Simulation summary

Q: What does GGA-PBEsol give for CsCl-type NiAl (-2% [111] uniaxial strain)?
A: The a is 2.852 Å, the mass density is 6.138 g cm⁻³, the ⟨d_NN⟩ is 2.430 Å, the minimum distance from Ni to its nearest neighbors is 2.430 Å, the longest Ni–neighbour distance in the first coordination sphere is 2.483 Å and the mean ε_trans is 0.409 %.
In the lab, unstrained NiAl (Pm-3m) shows a = 2.887 Å (298 K) and a density of 5.88 g/cm³.

Q: What does GGA-PBE give for BTaSi2 (R3m) (at 8 GPa)?
A: The a is 3.083 Å, the lattice parameter c is 19.30 Å, the mass density is 7.777 g cm⁻³ and the ⟨d_NN⟩ is 2.264 Å.

Task: estimate the GGA-PBE result for YSc2N3 (P-3m1) (-0.8% [1-100] uniaxial strain).
Answer: a 3.272 Å, lattice parameter c 8.063 Å, mass density 4.880 g cm⁻³, ⟨d_NN⟩ 2.298 Å, minimum distance from Y to its nearest neighbors 2.380 Å and longest Y–neighbour distance in the first coordination sphere 2.388 Å

Q: What does GGA-PBEsol give for GaAlPAs (P3m1) (-1% biaxial strain in the (0001) plane)?
A: The a is 3.886 Å, the lattice parameter c is 12.96 Å, the mass density is 3.970 g cm⁻³, the ⟨d_NN⟩ is 2.384 Å, the minimum distance from Ga to its nearest neighbors is 2.363 Å and the longest Ga–neighbour distance in the first coordination sphere is 2.447 Å.

Task: estimate the GGA-PBEsol result for Ti2NbCN2 (P-3m1) ((0001) plane strained biaxially by -4.5%).
Answer: a 2.889 Å, lattice parameter c 7.800 Å, mass density 6.734 g cm⁻³, ⟨d_NN⟩ 2.100 Å, minimum distance from C to its nearest neighbors 2.086 Å and longest C–neighbour distance in the first coordination sphere 2.086 Å

Q: What does PBE+U give for CdNi2F8 (I422)?
A: The a is 5.266 Å and the lattice parameter c is 10.43 Å.

Task: estimate the r2SCAN meta-GGA result for In2Ga3AlAs6 (P1).
Answer: a 4.095 Å, unit-cell edge length b 6.752 Å, lattice parameter c 10.85 Å, mass density 5.159 g cm⁻³, ⟨d_NN⟩ 2.481 Å and minimum distance from Ga to its nearest neighbors 2.445 Å

Q: What does GGA-PBE give for a 2D sheet of BiSbSeTe2?
A: The a is 4.286 Å, the unit-cell edge length b is 7.440 Å, the ⟨d_NN⟩ is 2.994 Å and the z_max − z_min of the atomic positions is 7.204 Å.

Q: What does GGA-PBE give for MnFePtNi9 (P4mm)?
A: The a is 3.593 Å, the lattice parameter c is 10.77 Å, the mass density is 9.960 g cm⁻³, the ⟨d_NN⟩ is 2.512 Å, the minimum distance from Fe to its nearest neighbors is 2.491 Å and the longest Fe–neighbour distance in the first coordination sphere is 2.540 Å.

Task: estimate the DFT-LDA result for Pb4SnS3Te2 (I4mm) (-1% [110] uniaxial strain).
Answer: a 4.280 Å, lattice parameter c 30.24 Å, mass density 7.788 g cm⁻³, ⟨d_NN⟩ 2.879 Å, minimum distance from Pb to its nearest neighbors 2.819 Å and longest Pb–neighbour distance in the first coordination sphere 3.410 Å

Q: What does GGA-PBE give for LaFe3CoB (P6/mmm)?
A: The a is 5.168 Å and the lattice parameter c is 7.038 Å.

Q: What does GGA-PBE give for Ba2CuMn2As4 (Ibam)?
A: The a is 11.22 Å, the unit-cell edge length b is 12.62 Å and the lattice parameter c is 5.975 Å.

Task: estimate the GGA-PBE result for Pd3Ir (Pm-3m).
Answer: a 3.915 Å, mass density 14.16 g cm⁻³ and ⟨d_NN⟩ 2.768 Å

Q: What does GGA-PBEsol give for Mn2FeCo (P4/mmm) (-2% [001] uniaxial strain)?
A: The a is 2.808 Å, the lattice parameter c is 5.481 Å, the mass density is 8.632 g cm⁻³, the ⟨d_NN⟩ is 2.408 Å, the minimum distance from Fe to its nearest neighbors is 2.402 Å and the longest Fe–neighbour distance in the first coordination sphere is 2.402 Å.

Q: What does PBE+D3(BJ) give for Hf2P3I3 (Pm) ((001) plane strained biaxially by -0.8%)?
A: The a is 5.744 Å, the unit-cell edge length b is 3.764 Å, the lattice parameter c is 9.190 Å, the mass density is 6.996 g cm⁻³, the ⟨d_NN⟩ is 2.620 Å and the minimum distance from Hf to its nearest neighbors is 2.519 Å.

Task: estimate the PBE+U result for K2Nb4Cr2O13 (C2/m).
Answer: a 16.51 Å, unit-cell edge length b 3.970 Å, lattice parameter c 9.821 Å and lattice angle β of the conventional cell 102.2 degrees